First-principles data

crystal & space group & theory & result & experimental value \\
\hline
Os₂Ag₅Cl₁₂ & P-1 & r2SCAN+rVV10 & states at the Fermi level 0.31 per eV per atom & - \\
monoclinic GeO₂ & - & hybrid DFT (HSE06) & calculated band gap 4.07 eV & GeO2 (rutile, P42/mnm): optical gap 5.35 eV (direct-allowed transition) \\
Ga₄Zn₄Y₃ & Immm & DFT (r2SCAN) & permittivity at 633 nm (ε1) -1.5; permittivity at 633 nm (ε2) 12 & - \\
Ag₆Mg₅Y & P2/m & DFT (r2SCAN) & field gradient Vzz (Y) 2.63 ×10²¹ V/m²; field gradient's asymmetry (Y) 0.57 & - \\
AgBi & P21/m & r2SCAN+rVV10 & colour CIELAB (L*) 85; colour CIELAB (a*) -1; colour CIELAB (b*) 4; colour CIELAB (C*) 4 & - \\
Pu₃NaCs₄Br₁₂ & C2/m & r2SCAN+U & magnetic moment 0.85 μB per atom & - \\
LaNa₂KBr₆ & R3 & r2SCAN+rVV10 & nearest neighbours (Na–Br) 2.89 Å; nearest neighbours (La–Br) 2.95 Å; nearest neighbours (K–Br) 3.18 Å & - \\
Ba5LaIn6 & Immm & DFT (r2SCAN) & field gradient Vzz (La) 9.04 ×10²¹ V/m²; field gradient's asymmetry (La) 0.80; quadrupole coupling size (La) 45.0 MHz; highest NQR line (La) 8.99 MHz & - \\
CoAg₂CaF₆ & P2₁/c & r2SCAN+U & other spins edge below the valence band top 0.36 eV; other spins edge above the conduction band bottom 0.06 eV & - \\
CrCs₂Cl₆ & P6₃mc & r2SCAN+U+rVV10 & energy above hull 64 meV/atom; density 3.48 g/cm³ & - \\
Sn₆As₂Te₃S & C2/m & r2SCAN+rVV10 & nearest neighbours (Sn–As) 2.88 Å; nearest neighbours (Sn–S) 2.90 Å; nearest neighbours (Sn–Te) 3.08 Å & - \\
EuFr₃F₆ & R-3m & DFT (r2SCAN) & mean Bader charge (Fr) 0.93 e; mean Bader charge (Eu) 2.25 e; mean Bader charge (F) -0.84 e & - \\